| formula | space group | system | method | result |
|---|---|---|---|---|
| Sc₂ZrAlN | P4/mmm | - | v2-sregTM | DOS within ~0.2 eV of E_F 0.514 states/eV per atom |
| BaRh2O6 | P-31m | on the lattice of CaRh2O6 | r2SCAN meta-GGA | DOS within ~0.2 eV of E_F 0.467 states/eV per atom |
| TaMo3Au2 | Amm2 | - | r2SCAN meta-GGA | DOS within ~0.2 eV of E_F 0.667 states/eV per atom |
| Ru₃Al₅ | P4mm | - | HISS | DOS within ~0.2 eV of E_F 0.446 states/eV per atom |
| TiZrC | R3̄m | - | SG4 | DOS within ~0.2 eV of E_F 0.547 states/eV per atom |
| AgInSn | R3̄m | - | GGA-PBEsol | DOS within ~0.2 eV of E_F 0.405 states/eV per atom; elastic constant C11 71.32 GPa; elastic constant C12 56.32 GPa; elastic constant C13 51.61 GPa; elastic constant C33 62.75 GPa; elastic constant C44 7.66 GPa |
| PtPbAsO₆ | P312 | - | HSE03 | DOS within ~0.2 eV of E_F 0.335 states/eV per atom; modulus of rigidity (Hill average) 65.37 GPa; Hill-averaged Young's modulus 168.0 GPa; elastic constant C11 295.3 GPa; elastic constant C12 136.6 GPa; elastic constant C13 75.75 GPa |
| orthorhombic Ag₃Sn | - | under biaxial strain of -2% in the (001) plane | LAK | DOS within ~0.2 eV of E_F 0.266 states/eV per atom |
| AuInBi | P6₃mc | - | WC | DOS within ~0.2 eV of E_F 0.501 states/eV per atom |
| ordered YCo₂Al₀.₅Ga₁.₅ | Amm2 | - | r2SCAN+rVV10 | DOS within ~0.2 eV of E_F 0.560 states/eV per atom |
| YScZn6 | P4/mmm | - | MS0 | DOS within ~0.2 eV of E_F 0.276 states/eV per atom |
| Y₃C | Immm | - | r2SCAN meta-GGA | DOS within ~0.2 eV of E_F 1.143 states/eV per atom; average v_F 2.141 10⁵ m/s |